Computed values

Crystal  Space group  Functional  Remark  Result
B1 indium mononitride  -  PBEsol  -  GH 104.9 GPa; isotropic Young's modulus in the Voigt–Reuss–Hill (VRH) scheme 263.2 GPa; single-crystal elastic constant C11 287.8 GPa; single-crystal elastic constant C12 124.8 GPa; single-crystal elastic constant C44 124.1 GPa
PdNiSi2  Pmm2  PET-OMat-S (machine-learned potential)  doubtful; without LO-TO splitting  highest phonon wavenumber at q = 0 (without LO–TO splitting) 393 cm^-1